Computed values

| Compound | Space group | System | Functional | Lattice parameter along the a axis [angstrom] | Average distance from the impurity site to the 8 nearest atoms [angstrom] | Change in average atomic volume [%] |
|---|---|---|---|---|---|---|
| cubic CuMgRhSn | F4̄3m | In substitutional on Sn (In_Sn), 25% In substitution | DFT (r2SCAN) | 6.306 | 2.747 | -0.077 |